Calculated properties

Calculations on an O vacancy near the interface of amorphous Al2O3 on β-Ga2O3(-201) (6.0 Å into the β-Ga2O3 from interface 2, at a site bonded to 4 Ga) with TASK (remark: one site in one model; shallow levels aren't counted) yield a stable charge with the Fermi level at the VBM of β-Ga2O3 of 2 e and a stable charge with the Fermi level at the CBM of β-Ga2O3 of 0.00 e.